Simulation summary

We ran r²SCAN on Ni2AuIn2 in P4/mbm and found that its density of states within about 0.4 eV of the Fermi level is 0.490 states/eV per atom.

When VCr2Co4Rh in I4/mmm is calculated with PBEsol, the density of states within about 0.4 eV of the Fermi level is 1.222 states/eV per atom, the spin polarisation near the Fermi level is 10.20 %, the largest spin moment on one atom is 0.367 μB and the energy of mixing from VCr2Rh5 and VCr2Co5 in the I4/mmm structure is 6.514 meV/atom.

When trigonal Cu8ZrMg3 in P3m1 is calculated with r2SCAN+rVV10, the density of states within about 0.4 eV of the Fermi level is 0.412 states/eV per atom.

We ran MS1 on Re substituting for Ti in Ti2Ag in I4/mmm (1 in 18) and found that its density of states within about 0.4 eV of the Fermi level is 0.844 states/eV per atom.

We ran PBEsol on a Ni_Pd center (next to 4 Mg and 8 Pd) in tetragonal Pd6CoMg in P4/mmm (1-in-24 replacement) and found that its density of states within about 0.4 eV of the Fermi level is 1.116 states/eV per atom, its spin polarisation near the Fermi level is -37.39 %, its net spin moment of the cell is 13.64 μB and its largest spin moment on one atom is 2.069 μB.

We ran r²SCAN on monoclinic Al4CuPt in C2/m (remark: doubtful) and found that its density of states within about 0.4 eV of the Fermi level is 0.306 states/eV per atom.

We ran r2SCAN+D3(BJ) on a neutral S vacancy (site 2 of 4) in Sc5S7 in C2/m (36-atom cell) and found that its density of states within about 0.4 eV of the Fermi level is 0.295 states/eV per atom.

We ran r²SCAN on a Ga_In center in tetragonal InZr2Mg in P4/mmm (1-in-8 replacement) and found that its density of states within about 0.4 eV of the Fermi level is 0.773 states/eV per atom.

When a neutral Va_Zr center (next to 4 Ge and 2 Si) in monoclinic Zr3GeSi in C2/m (cell size N_atoms = 30) is calculated with SOGGA11, the density of states within about 0.4 eV of the Fermi level is 0.727 states/eV per atom.

We ran LDA on C substituting for N in LaZrN2 in R-3m (1 in 14) and found that its density of states within about 0.4 eV of the Fermi level is 0.275 states/eV per atom.

We ran r2SCAN+D3(BJ) on rhombohedral ZnAu2Mg4 in R-3m and found that its density of states within about 0.4 eV of the Fermi level is 0.292 states/eV per atom.

We ran r2SCAN+D3(BJ) on a Cl_Se center (site 1 of 4) in 4Ha-tantalum diselenide (1-in-24 replacement) and found that its density of states within about 0.4 eV of the Fermi level is 0.619 states/eV per atom.

When a Sr_Ba center (8-fold site) in monoclinic Sn2Zn2Ba3 in C2/m (1-in-12 replacement) is calculated with HSE06, the density of states within about 0.4 eV of the Fermi level is 0.465 states/eV per atom.

We ran HSE06 on an Au_Ir center in tetragonal Zn8Ir4Ca in I4/mmm (x_Au = 25%) and found that its density of states within about 0.4 eV of the Fermi level is 0.265 states/eV per atom.

When a Ti_Np center in tetragonal NpSi3 in P4/mmm (1-in-8 replacement) is calculated with PBEsol+SOC (remark: doubtful), the density of states within about 0.4 eV of the Fermi level is 0.937 states/eV per atom, the net spin moment of the cell is 1.728 μB, the largest spin moment on one atom is 1.447 μB and the largest orbital moment on one atom, in size is 1.105 μB.

When Ag substituting for Zr (8-fold site) in Mn5Si3-type Zr5Si3 in P63/mcm (1 in 20) is calculated with AM05, the density of states within about 0.4 eV of the Fermi level is 0.581 states/eV per atom.